r2SCAN+U+rVV10 run on Mn₅NiCl₁₂ in C2/m, #12 finished: avg. spin mag. moment per Ni (own + induced) = 2 μB
r2SCAN+U+rVV10 run on TlPbCo2Br8 in R-3 finished: shortest Co–Br bond length = 2.35 angstrom, shortest Pb–Br bond length = 2.93 angstrom, shortest Tl–Br bond length = 3.66 angstrom
r²SCAN run on YScPd4Sn2 in R-3m finished: 5s orbital population per Sn atom (occupied states) = 1.3, occupied Sn 5s band center relative to the Fermi level = -8.05 eV, 5p orbital population per Sn atom (occupied states) = 3.0, occupied Sn 5p band center relative to the Fermi level = -3.22 eV
r²SCAN run on VTi₃Mg₂S₈ in Cm, #8 finished: formation enthalpy = -1.5 eV/atom